First-principles data

- rhombohedral MoO₆Sc₃ in No. 148: DFT (r2SCAN) largest local moment 1.64 μ_B, magnetic polarization J 0.00 T, min(E_non-FM) − E_FM -7 meV per magnetic atom